DFT results

CuPd(NO3)4(100) surface (space group P21); r2SCAN+U+rVV10; surface energy σ 0.14 J/m^2